DFT results

With HSE06, we obtain for N(i)–N(i) in wurtzite aluminum nitride in P63mc (charge +1, spin 1/2, about C1 symmetry, nucleus: N with 1 N at 1.40 Å and 3 Al at 1.88 to 1.93 Å, 1.4 Å from the atom with the most spin) a ¹⁴N isotropic hyperfine coupling constant of 0.10 MHz, a dipolar hyperfine coupling T of ¹⁴N (A∥ = A_iso + 2T) of 3.55 MHz, a ¹⁴N NQCC of 5.10 MHz, an EFG asymmetry parameter η of 0.06, an atomic spin population (Voronoi partitioning) of 0.054 electrons and an integrated p spin density inside the atomic PAW sphere of 0.031 electrons.